The reaction N-H* + Ir(acac)3 → N-Ir(acac)2* + Hacac (first ligand exchange) on beta-Si<sub>3</sub>N<sub>4</sub> (0001) surface, 6.0 NH<sub>2</sub>/nm² + 6.0 NH/nm² (cell cross-section 1.50 nm² parallel to the surface) was studied in RPBE//r2SCAN+rVV10 (remark: r2SCAN+rVV10 missed its lab check on barriers), where its activation barrier relative to the adsorbed state equals 2.20 eV, its reverse reaction barrier measured from an intermediate equals 0.65 eV and its max(E<sub>j</sub> − E<sub>i</sub>) over all states i and later states j of the reaction path, including the desorbed state equals 3.03 eV.
The reaction Si2H6(g) + Cl* → SiH3* + SiH3Cl(g) (exchange with a surface group; the two bonds swap partners) at a surface Ge atom next to Ge on Si(001)-2x1:Cl (cell cross-section 2.36 nm² parallel to the surface) was studied in r2SCAN+rVV10 (remark: not checked against measurements), where its activation barrier relative to the adsorbed state equals 2.08 eV, its transition state energy with respect to the isolated reactants equals 1.87 eV and its activation energy of the reverse reaction starting from the adsorbed products equals 2.45 eV.
The reaction C5H7O2* + H* → Hacac at a full inhibitor layer of acetylacetone (enol) (bound by Hacac + OH* → C5H7O2* + H2O; 2.8 per nm²) on w-CoO(0001) with a bridging OH density of 5.7 × 10¹⁴ cm⁻² (Co native oxide model) (cell footprint 1.40 nm²) was studied in HSE06-D3(BJ)//r2SCAN+rVV10 (remark: r2SCAN+rVV10 missed its lab check on layers' densities and losses), where its E<sub>a</sub> equals 2.14 eV, its ΔE<sub>rxn</sub> (adsorbed products) equals 1.91 eV, its ΔE<sub>rxn</sub> to the separated products equals 3.19 eV and its desorption energy of the gaseous by-product equals 1.28 eV.
The reaction ZnEt2 → ZnEt* + Et* (ZnEt2 = diethylzinc) on OH-terminated amorphous Al<sub>2</sub>O<sub>3</sub> (7.2 OH nm⁻²) (cell footprint 1.11 nm²) was studied in ωB97M-V//r2SCAN+rVV10 (remark: r2SCAN+rVV10 missed its lab check on barriers; a higher saddle may lie on the way; a lower path may exist; one patch of a glass that a learned potential made; other bonds change too; the slab has a lower form), where its activation energy from the adsorbed state equals 1.25 eV and its TS energy relative to separated reactants equals 0.10 eV.
Within r2SCAN+rVV10, the etch step Cl2(g) → 2 Cl (each on 3 Rh) (Cl2 breaking its Cl-Cl bond) on clean Rh(111) slab (simulation cell with a 0.99 nm² cross-section parallel to the surface) (remark: not checked against measurements; no saddle was found; r2SCAN+rVV10's magnetism here may be an artefact) is found to have a ΔE‡ relative to the initial state of 0.00 eV.
The reaction O-H* + SiMe3(NMe2) → O-SiMe3* + HNMe2 (SiMe3(NMe2) = (dimethylamino)trimethylsilane) on hydroxylated w-ZnO(0001) with 5.6 bridging OH nm⁻² (cell footprint 1.08 nm²) was studied in HSE06-D3(BJ)//r2SCAN+rVV10 (remark: r2SCAN+rVV10 missed its lab check on barriers; a lower path may exist; includes a rearrangement of the surface; the polar slab has an unscreened field), where its activation energy from the adsorbed state equals 0.94 eV.
The etch step (*Ge)GeF3 + HF(g) + NH3(g) → *GeH + GeF4(g) + NH3(g) (HF breaking the last Ge-Ge back bond, with NH3 as the proton's relay; once the site has reacted with 2 HF) on Ge(110) with one H bonded to every outermost Ge atom (simulation cell with a 1.36 nm² cross-section parallel to the surface) was studied in r2SCAN+rVV10 (remark: this method missed its lab check on barriers; a higher saddle may lie on the way; a lower path may exist; the saddle covers only a later part of the step), where its activation barrier relative to the adsorbed state equals 0.72 eV and its TS energy relative to separated reactants equals -0.34 eV.
The reaction Ta-O + H2O → Ta-OH + H-O of one molecule with one Ta-O bond in Ta<sub>2</sub>O<sub>5</sub> (amorphous) (for the bond with the lowest-energy transition state found) was studied in rev-vdW-DF2 on r2SCAN+rVV10 geometries (remark: barely checked against measurements; a learned potential made the glass; probably about 0.2 eV too low, to judge by coupled cluster on molecules; the search is unsure in glasses with a metal; the attacked bond doesn't fully break; includes the molecule's move from another atom, where it may react more easily), where its activation barrier ΔE‡ referenced to the molecule's most stable precursor state at the bond equals 0.32 eV.